Calculated properties

PBEsol on HSE06 geometries predicts that Be on Si's site next to Ti on Si's site in 4H-SiC (P63mc) (4H polytype, charge 0, spin 1, on the hexagonal site of Si and the quasi-cubic site of Si, about Cs symmetry, nucleus: Si with 4 C at 1.86 to 1.90 Å, 1.86 Å from the atom with the most spin, mean of 2 alike) (remark: the isotropic part lacks core polarization) has an isotropic part of the ²⁹Si hyperfine tensor of 8.21 MHz and an anisotropic part b of the silicon-29 hyperfine interaction (where A∥ = a + 2b) of 0.13 MHz.